| compound | case | method | remark | result |
|---|---|---|---|---|
| the reaction Hf(HI)NI3* → HfNI3* + HI* on Hf/N-terminated HfN(100) | - | optB88-vdW//rev-vdW-DF2 | the same calculation in rev-vdW-DF2 missed its lab check; freeing the products takes more than this barrier; only an estimate, as no saddle converged; a reactant or product has no intact minimum | forward barrier E_a,fwd, referenced to the adsorbed reactant 0.30 eV |
| the reaction CF2CCHC(CF2)OH* → CF2CCHC(CF2)O* + H* on Al/Cu-terminated θ-CuAl2(101) | - | RPBE//rev-vdW-DF2 | - | forward barrier E_a,fwd, referenced to the adsorbed reactant 0.63 eV; transition-state level on the energy profile, with the gas-phase reactant as zero -0.29 eV |
| (CH3)2NNH2(ads) → CH3N(CH2)NH2(ads) + H(ads) on Me-amd-precovered (2.5 nm⁻²) Rh(111) | 1.57 nm² cell, Me-amd: N,N'-dimethylacetamidinate | r2SCAN+rVV10//rev-vdW-DF2 | the same calculation in rev-vdW-DF2 missed its lab check on clean surfaces' barriers; the slab's lower magnetic state isn't used | forward barrier E_a,fwd, referenced to the adsorbed reactant 0.65 eV |
| reaction Ru(PhEt)(chd)* → Ru(chd)* + PhEt* on Ru(10-11) | PhEt: ethylbenzene, chd: 1,3-cyclohexadiene | optB88-vdW//rev-vdW-DF2 | the same calculation in rev-vdW-DF2 missed its lab check; an adsorbed state has a lower form, perhaps behind a barrier; the path may rise further; only an estimate, as no saddle converged | forward barrier E_a,fwd, referenced to the adsorbed reactant 0.80 eV |
| surface reaction CH3OH_ads → CH3_ads + OH_ads at the Al/Ru-terminated (110) surface of RuAl | - | RPBE//rev-vdW-DF2 | the path may rise further; only an estimate, as no saddle converged | forward barrier E_a,fwd, referenced to the adsorbed reactant 0.93 eV; transition-state level on the energy profile, with the gas-phase reactant as zero 0.77 eV |
| the reaction Ir(C2H4)2(acac)* → Ir(CH3C(O)CC(CH3)O)(C2H4)2* + H* on Ir(211) precovered with 4.4 Al per nm² | 1.82 nm² cell, acac: acetylacetonate | rev-vdW-DF2 | this method missed its lab check on clean surfaces' barriers; an adsorbed state may be short-lived; the barrier may be far too high, as the path may not begin at the reactant's lowest pose | forward barrier E_a,fwd, referenced to the adsorbed reactant 0.56 eV |
| loss of the acetylacetonate ligand from Al(acac)(CH3)* giving Al(CH3)* + acac* on Mo(111) | acac: acetylacetonate | rev-vdW-DF2 | this method missed its lab check | forward barrier E_a,fwd, referenced to the adsorbed reactant 1.64 eV |
| the reaction Sc(acac)3* → Sc(CH3C(O)CHC(CH2)O)(acac)2* + H* on Al/Sc-terminated Al3Sc(111) precovered with 3.4 C2H5 per nm² | 2.03 nm² cell, acac: acetylacetonate | RPBE//rev-vdW-DF2 | the layer rearranges into a higher form than its reference, and a lower one may exist; the reactant is unbound in this method, so this means little | forward barrier E_a,fwd, referenced to the adsorbed reactant 0.69 eV |
| the reaction SiF3N(CH3)2* → SiF2N(CH3)2* + F* on Si-terminated Mo5Si3(110) | - | RPBE//rev-vdW-DF2 | the reactant is unbound in this method, so this means little | forward barrier E_a,fwd, referenced to the adsorbed reactant 1.38 eV |
| the reaction WOCl4* → WCl4* + O* on Si-terminated tetragonal WSi2(112) precovered with 18.5 W per nm² | 1.24 nm² cell | rev-vdW-DF2 | this method missed its lab check on clean surfaces' barriers; an adsorbed state may be short-lived; it may split as it lands; the barrier may be far too high, as the path may not begin at the reactant's lowest pose; the saddle has no imaginary mode on a rigid slab; the layer is metastable; further bonds break past the saddle | forward barrier E_a,fwd, referenced to the adsorbed reactant 0.78 eV |
| splitting of surface-bound SiCl2 into adsorbed SiCl and one chlorine adatom on the silicon-terminated (110) face of Mo3Si precovered with 14.8 nitrogen atoms per square nanometer | simulation cell of 1.35 nm² in the surface plane | optB88-vdW//rev-vdW-DF2 | the same calculation in rev-vdW-DF2 missed its lab check on clean surfaces' barriers; the surface itself rearranges; the layer has a lower arrangement that the search missed; may include a further rebuilding of the surface | forward barrier E_a,fwd, referenced to the adsorbed reactant 0.69 eV |
| reaction Si3H8* → SiH3SiH2* + SiH3* on Si-terminated IrSi(011) (axes b < a < c) precovered with 5.1 F per nm² | simulation cell of 1.57 nm² in the surface plane | rev-vdW-DF2 | this method missed its lab check on clean surfaces' barriers; an adsorbed state may be short-lived; it may split as it lands; the surface itself rearranges; only an estimate, as no saddle converged; further bonds break past the saddle | forward barrier E_a,fwd, referenced to the adsorbed reactant 0.26 eV |
| the reaction AlI3* → AlI2* + I* on Al-terminated Al3Ti(110) precovered with 3.6 N(CH3)2 per nm² | 1.4 nm² cell | optB88-vdW//rev-vdW-DF2 | the same calculation in rev-vdW-DF2 missed its lab check on clean surfaces' barriers; the layer rearranges into a higher form than its reference, and a lower one may exist; the barrier may be too high, as the path starts above the reactants' lowest state; the saddle has no imaginary mode on a rigid slab | forward barrier E_a,fwd, referenced to the adsorbed reactant 1.09 eV |
| reaction Al(CH3)2(Cp)* → Al(CH3)(Cp)* + CH3* on Al-terminated D023-ZrAl3(110) | - | rev-vdW-DF2 | this method missed its lab check; the saddle has no imaginary mode on a rigid slab | forward barrier E_a,fwd, referenced to the adsorbed reactant 0.00 eV; transition-state level on the energy profile, with the gas-phase reactant as zero -1.44 eV |
| surface reaction Si3H8* → SiH3SiH2SiH2* + H* over NiSi(111) (Ni/Si termination) at an acac coverage of 1.9 per nm² | 1.54 nm² cell, acac: acetylacetonate | rev-vdW-DF2 | this method missed its lab check on clean surfaces' barriers; an adsorbed state may be short-lived | forward barrier E_a,fwd, referenced to the adsorbed reactant 0.32 eV |
| the reaction CH3NC(CH3)(O)NCH3* → CH3NC(CH3)O* + CH3N* on Cu(111) | - | optB88-vdW//rev-vdW-DF2 | the same calculation in rev-vdW-DF2 missed its lab check | forward barrier E_a,fwd, referenced to the adsorbed reactant 0.30 eV |
| hydrogen transfer from cyclo[C(CH3)(SiH2)CHCHCHCH]* to the Sc/Si-terminated ScSi(010) surface (forming cyclo[C(CH3)(SiH)CHCHCHCH]* + H*, axes c < a < b) | - | optB88-vdW//rev-vdW-DF2 | the same calculation in rev-vdW-DF2 missed its lab check | forward barrier E_a,fwd, referenced to the adsorbed reactant 0.61 eV |
| the reaction SiH4* → SiH3* + H* on Si-terminated CoSi2(111) precovered with 2.7 Me-amd per nm² | 1.49 nm² cell, Me-amd: N,N'-dimethylacetamidinate | RPBE//rev-vdW-DF2 | the layer rearranges into a lower form than its reference; the layer has a lower arrangement that the search missed; counts from the reactant's rearranged layer; the reactant is unbound in this method, so this means little | forward barrier E_a,fwd, referenced to the adsorbed reactant 1.11 eV |
| the reaction Al(C2H5)2(dmap)* → Al(C2H5)2* + dmap* on Al-terminated NiAl(100) | dmap: 1-dimethylamino-2-propoxide | RPBE//rev-vdW-DF2 | - | forward barrier E_a,fwd, referenced to the adsorbed reactant 0.26 eV; transition-state level on the energy profile, with the gas-phase reactant as zero -0.16 eV |
| elementary step cyclo[CH2CH2CH2CH2CH2]* → cyclo[CH2CH2CH2CH2CH]* + H* on C54-type TiSi2(131) with mixed Si/Ti termination (lattice setting a < b < c) | - | optB88-vdW//rev-vdW-DF2 | the same calculation in rev-vdW-DF2 missed its lab check | forward barrier E_a,fwd, referenced to the adsorbed reactant 0.77 eV; transition-state level on the energy profile, with the gas-phase reactant as zero -0.07 eV |
| reaction AlH3(N(CH3)3)* → AlH2(N(CH3)3)* + H* on Al/Co-terminated CoAl(110) precovered with 14.3 Al per nm² | simulation cell of 0.91 nm² in the surface plane | RPBE//rev-vdW-DF2 | the barrier may be too high, as the path starts above the reactants' lowest state | forward barrier E_a,fwd, referenced to the adsorbed reactant 0.56 eV; transition-state level on the energy profile, with the gas-phase reactant as zero -0.42 eV; change in transition-state energy from the clean surface, with both energies relative to the gas 2.02 eV |
| the reaction SiH3CH3* → CH3* + SiH3* on Si-terminated NiSi2(111) precovered with 15.6 Si per nm² | 1.15 nm² cell | r2SCAN+rVV10//rev-vdW-DF2 | the same calculation in rev-vdW-DF2 missed its lab check on clean surfaces' barriers | forward barrier E_a,fwd, referenced to the adsorbed reactant 1.86 eV; transition-state level on the energy profile, with the gas-phase reactant as zero 1.62 eV |
| the reaction Ta(N(CH3)2)4(NH3)* → Ta(N(CH3)2)3(NH3)* + N(CH3)2* on N-terminated ε-TaN(10-11) | - | r2SCAN+rVV10//rev-vdW-DF2 | the same calculation in rev-vdW-DF2 missed its lab check | forward barrier E_a,fwd, referenced to the adsorbed reactant 0.41 eV |
| reaction SiH2Cl2* → SiH2Cl* + Cl* on Si-terminated MnP-type RhSi(011) (axes b < a < c) precovered with 4.4 PF3 per nm² | simulation cell of 1.58 nm² in the surface plane | optB88-vdW//rev-vdW-DF2 | the same calculation in rev-vdW-DF2 missed its lab check on clean surfaces' barriers | forward barrier E_a,fwd, referenced to the adsorbed reactant 1.48 eV; E_TS − E(separately adsorbed products) 1.82 eV; transition-state level on the energy profile, with the gas-phase reactant as zero 1.02 eV |